Simulation summary

- gaseous SnH3(hmds), name: (bis(trimethylsilyl)amido)trihydridotin: ωB97X-D3(BJ) distance from the tin centre to a ligand hydrogen atom 1.703 Å, R_Sn–N 2.025 Å, smallest ∠(H–Sn–H) 109 degrees, widest H–Sn–H angle 111 degrees, H-Sn-N bond angle (min.) 108 degrees, largest H–Sn–N bond angle 109 degrees